We ran DFT (r2SCAN) on La3LuN2Se2F2 in Cm and found that its one-third of the trace of the high-frequency dielectric tensor is 5.528 and its directionally averaged long-wavelength refractive index is 2.351.
When Ba3SrTa2O9 in P-3m1 (+1% biaxial strain in the (0001) plane) is calculated with EV93, the one-third of the trace of the high-frequency dielectric tensor is 4.250, the directionally averaged long-wavelength refractive index is 2.062 and the birefringence (ne − no) is -0.062.